DFT results

formula, method, remark, ε(0/+) − Ev [eV], Ec − ε(0/+) [eV], (+1/0) charge transition level relative to the vacuum level [eV]
N_Te point defect in suspended monolayer GaTe, HSE06, the defect holds the carrier little better than the perfect sheet does; such values missed their lab check, -0.14, 2.31, -5.87